Simulation summary

TM run on V2Ir3Mg (P4/mmm) finished: calculated energy band gap = 0.00 eV
hybrid DFT (HSE06) run on O1 Sr1 (P63/mmc), on the lattice of BaO finished: calculated energy band gap = 3.41 eV [experimental value: unstrained O1 Sr1 (Fm-3m): band gap 5.8 eV]
HISS run on Ag2 In1 Sm1 (I4/mmm) finished: calculated energy band gap = 0.00 eV
DFT (r2SCAN) run on Bi2SO6 (Ccce) (remark: doubtful: two programs disagree under PBEsol) finished: calculated energy band gap = 2.95 eV